Computed values

Compound  Symmetry  System  Functional  Remark  ΔE_f [eV]
Al1 Pt3  P4/mbm  Va_{Pt}^{0} center (site 2 of 3), in the platinum-rich limit, using a cell of 32 atoms  MACE-MPA-0 (machine-learned potential)  -  1.51
Co7 Ge6 Sc4  Im-3m  Va_{Ge}^{0} center, vs. pure elements, 34 atoms/cell  revPBE  doubtful: it includes the strain energy of another functional's geometry  2.52
Ge3 Si4 Sn1  Pm  Va_{Ge}^{0} center (site 1 of 3), +0.75% biaxial strain in the (100) plane of the ordered structure, 32-atom supercell, referenced to the pure elements  PET-OMat-S (machine-learned potential)  -  1.68
Al3 Na7 O8  P-1  Va_{Al}^{0} center (site 3 of 3), vs. pure elements, 36 atoms/cell  DFT (LDA)  doubtful: it includes the strain energy of another functional's geometry  12.57
Ga1 In3 N4  P3m1  In_{Ga}^{0} center, vs. pure elements, 32 atoms/cell  DFT (PBEsol)  -  0.72
Hf1 S1 Si1  P4/nmm  Va_{Si}^{0} center, biaxially strained by -1% in the (001) plane, supercell of 24 atoms, pure-element chemical potentials  MACE-MPA-0 (machine-learned potential)  -  1.68
Cu1 Ga1 I4  I-4  Ga_{Cu}^{0} center, vs. pure elements, 30 atoms/cell  DFT (PBE)  doubtful: it includes the strain energy of another functional's geometry  0.50
Ge1 Ni2 Si1 Sr2  Pmm2  Va_{Si}^{0} center, vs. pure elements, 24 atoms/cell  SevenNet-0 (machine-learned potential)  -  1.97